Calculated properties

PBEsol run on CdCaS2O8(010) slab (#38), t_film = 6.9 Å finished: surface energy per unit area = 0.22 J/m²
PBEsol run on GeSiS4 (#82) finished: average electron effective mass = 0.80 mₑ